| crystal | case | method | remark | result |
|---|---|---|---|---|
| In2O3 with an amorphous structure | In atom (bonded to 5 O; 3.82 Å from the defect) at interstitial H (charge -1; as H on metal; nearest metals In at 1.8 Å, In at 2.0 Å, In at 2.8 Å, In at 3.2 Å and In at 3.3 Å) | LAK on r²SCAN geometries | such values missed their lab check, which had only other elements; a learned potential made the glass; usually not the lowest form at this charge | quadrupole coupling C_Q of ¹¹⁵In 338 MHz |
| a-InGaZnO4 at a low density of 5.24 g/cm³ | In atom (bonded to 5 O at 2.07 to 2.14 Å), defect-free, quenched sample 4 | HSE06 on r²SCAN geometries | such values missed their lab check, which had only other elements; a learned potential made the glass | quadrupole coupling C_Q of ¹¹⁵In 157 MHz |
| amorphous indium gallium zinc oxide with an atomic ratio of In:Ga:Zn = 4:1:1 | In atom (bonded to 6 O; to 5 O without the defect; 3.92 Å from the defect) at an O vacancy (charge +2; the missing O was bonded to 2 In and 1 Ga; nearest metals In at 2.1 Å, In at 2.2 Å, Ga at 2.2 Å, In at 3.2 Å and In at 3.9 Å) | LAK on r²SCAN geometries | such values missed their lab check, which had only other elements; a learned potential made the glass | quadrupole coupling C_Q of ¹¹⁵In 298 MHz |
| amorphous indium gallium zinc oxide with an atomic ratio of In:Ga:Zn = 2:2:1 | In atom (with a share of the trapped electrons; neighbours O at 2.18, 2.19, 2.22, 2.25 and 2.32 Å; nearest metal In at 2.86 Å; 4.14 Å from the defect) at interstitial H (charge -1; as a hydroxyl; nearest metals Ga at 2.3 Å, In at 2.4 Å, In at 2.4 Å, Zn at 2.5 Å and Ga at 2.5 Å) | HSE06 on r²SCAN geometries | such values missed their lab check, which had only other elements; a learned potential made the glass; it may ionize in a larger cell; metals trap two of the electrons, and in HSE06 such forms are almost never as stable as charge +1 | quadrupole coupling C_Q of ¹¹⁵In -138 MHz; field-gradient asymmetry η 0.71 |
| amorphous indium gallium zinc oxide with an atomic ratio of In:Ga:Zn = 5:1:6 | In atom (bonded to 5 O at 2.04 to 2.41 Å), defect-free, quenched sample 3 | r²SCAN with semicore states | such values missed their lab check, which had only other elements; a learned potential made the glass | quadrupole coupling C_Q of ¹¹⁵In -370 MHz |
| amorphous In-Ga oxide (In:Ga = 1:1) | In atom (bonded to 6 O; 2.61 Å from the defect) at interstitial H (charge -1; as a hydroxyl; nearest metals Ga at 2.6 Å, In at 2.6 Å, In at 2.6 Å, In at 2.7 Å and In at 3.2 Å) | LAK on r²SCAN geometries | such values missed their lab check, which had only other elements; a learned potential made the glass; it may ionize in a larger cell; metals trap two of the electrons, and in HSE06 such forms are almost never as stable as charge +1 | quadrupole coupling C_Q of ¹¹⁵In 229 MHz |
| amorphous indium gallium zinc oxide with an atomic ratio of In:Ga:Zn = 3:1:1 | In atom (bonded to 6 O at 2.11 to 2.47 Å), defect-free, quenched sample 3 | HSE06 on r²SCAN geometries | such values missed their lab check, which had only other elements; a learned potential made the glass | quadrupole coupling C_Q of ¹¹⁵In 340 MHz |
| amorphous In-Ga-Zn oxide (In:Ga:Zn = 10:1:1) | In atom (bonded to 6 O; 3.73 Å from the defect) at interstitial H (charge +1; as a hydroxyl; nearest metals In at 2.6 Å, In at 2.6 Å, In at 3.0 Å, In at 3.1 Å and In at 3.2 Å) | HSE06 on r²SCAN geometries | such values missed their lab check, which had only other elements; a learned potential made the glass; includes a lasting rearrangement of the glass | quadrupole coupling C_Q of ¹¹⁵In 240 MHz |
| amorphous In-Ga-Zn oxide (In:Ga:Zn = 4:2:3) | In atom (bonded to 5 O at 2.09 to 2.19 Å), defect-free, quenched sample 3 | LAK on r²SCAN geometries | such values missed their lab check, which had only other elements; a learned potential made the glass | quadrupole coupling C_Q of ¹¹⁵In 124 MHz |
| amorphous indium gallium zinc oxide with an atomic ratio of In:Ga:Zn = 5:1:3 | In atom (neighbours O at 2.03, 2.12, 2.25, 2.26 and 2.59 Å; H at 1.96 Å; nearest metal Ga at 2.95 Å; 1.96 Å from the defect) at an O vacancy holding two H (charge +2; as one H on metal and a hydroxyl; the missing O was bonded to 2 In and 1 Zn; nearest metals In at 2.0 Å, In at 2.1 Å, Zn at 2.3 Å, In at 3.2 Å and Zn at 3.3 Å) | LAK on r²SCAN geometries | such values missed their lab check, which had only other elements; a learned potential made the glass | quadrupole coupling C_Q of ¹¹⁵In -286 MHz; field-gradient asymmetry η 0.55 |
| amorphous indium gallium zinc oxide with an atomic ratio of In:Ga:Zn = 1:1:4 | In atom (bonded to 5 O; to 6 O without the defect; 3.83 Å from the defect) at an O vacancy holding two H (charge 0; as two H on metals; the missing O was bonded to 1 Ga and 2 Zn; nearest metals Zn at 1.8 Å, Zn at 1.9 Å, Ga at 2.4 Å, Zn at 3.3 Å and Ga at 3.3 Å) | HSE06 on r²SCAN geometries | such values missed their lab check, which had only other elements; a learned potential made the glass; the sign means little, as η is near 1 | quadrupole coupling C_Q of ¹¹⁵In 239 MHz |
| amorphous indium gallium zinc oxide with an atomic ratio of In:Ga:Zn = 3:2:1 | In atom (bonded to 5 O; 3.96 Å from the defect) at an O vacancy (charge +2; the missing O was bonded to 2 In and 1 Ga; nearest metals In at 2.2 Å, Ga at 2.3 Å, In at 2.6 Å, In at 3.0 Å and Ga at 3.4 Å) | HSE06 on r²SCAN geometries | such values missed their lab check, which had only other elements; a learned potential made the glass | quadrupole coupling C_Q of ¹¹⁵In 242 MHz |
| amorphous indium gallium oxide with an atomic In:Ga ratio of 3:1 | In atom (bonded to 6 O; to 5 O without the defect; 3.92 Å from the defect) at an O vacancy (charge 0; the missing O was bonded to 2 In and 1 Ga; nearest metals Ga at 1.6 Å, In at 2.0 Å, In at 2.6 Å, In at 2.9 Å and In at 3.7 Å) | LAK on r²SCAN geometries | such values missed their lab check, which had only other elements; a learned potential made the glass | quadrupole coupling C_Q of ¹¹⁵In 115 MHz |
| amorphous indium gallium zinc oxide with an atomic ratio of In:Ga:Zn = 3:1:2 | In atom (with a share of the trapped electrons; neighbours O at 2.15, 2.27, 2.29 and 2.35 Å; nearest metal Zn at 2.70 Å; 1.93 Å from the defect) at an O vacancy (charge 0; the missing O was bonded to 3 In and 1 Zn; nearest metals Zn at 1.6 Å, In at 1.9 Å, In at 2.5 Å, In at 2.9 Å and In at 3.1 Å) | LAK on r²SCAN geometries | such values missed their lab check, which had only other elements; a learned potential made the glass; it may ionize in a larger cell | quadrupole coupling C_Q of ¹¹⁵In -234 MHz; field-gradient asymmetry η 0.40 |
| amorphous In-Ga oxide (In:Ga = 2:1) | In atom (bonded to 6 O; 2.69 Å from the defect) at interstitial H (charge +1; as a hydroxyl; nearest metals Ga at 2.5 Å, Ga at 2.6 Å, In at 2.7 Å, In at 2.8 Å and In at 2.9 Å) | HSE06 on r²SCAN geometries | such values missed their lab check, which had only other elements; a learned potential made the glass | quadrupole coupling C_Q of ¹¹⁵In 281 MHz |
| amorphous indium gallium zinc oxide with an atomic ratio of In:Ga:Zn = 2:3:1 | In atom (with a share of the trapped electrons; neighbours O at 2.07, 2.14, 2.16 and 2.21 Å; nearest metal Ga at 2.68 Å; 2.1 Å from the defect) at an O vacancy holding one H (charge -1; as H on metal; the missing O was bonded to 1 In and 2 Ga; nearest metals Ga at 1.8 Å, Ga at 1.8 Å, In at 2.1 Å, Ga at 3.6 Å and Ga at 3.6 Å) | r2SCAN | such values missed their lab check, which had only other elements; a learned potential made the glass; it may ionize in a larger cell; metals trap two of the electrons, and in HSE06 such forms are almost never as stable as charge +1 | quadrupole coupling C_Q of ¹¹⁵In 344 MHz; field-gradient asymmetry η 0.08 |